First-principles data

AlC2Hf4 (Cmcm)
functional: r²SCAN+rVV10
formation energy per atom: -0.76 eV per atom

Ag2In2S3Se (C2), temperature: 300
functional: HSE06
lattice thermal conductivity along the most conductive direction at room temperature from the Boltzmann transport equation with HSE06: 1.76 W m-1 K-1
average lattice thermal conductivity without isotope scattering at room temperature from the Boltzmann transport equation using HSE06: 1.52 W m-1 K-1
τ_4ph⁻¹/τ_tot⁻¹ for heat-carrying phonons at room temperature (HSE06, Boltzmann equation): 25.9 %
HSE06 BTE mean free path Λ_50 at 50% thermal conductivity accumulation at room temperature: 72.3 nm
κ_lat (a axis, 300 K, HSE06 BTE): 1.52 W m-1 K-1
b-axis lattice thermal conductivity at room temperature (HSE06, phonon BTE): 1.31 W m-1 K-1

Ba3Sn2 (I4/mmm)
functional: r²SCAN+rVV10, from the Fermi surface
mean plasma energy ħω_p: 3.50 eV

Au3Sb4Y3 (I-43d)
functional: Meep, on r²SCAN+rVV10 with the gap of HSE06
wire-grid polarisation extinction ratio for 365 nm light: 38.2 dB
365 nm transmittance as a wire-grid polarizer: 65 %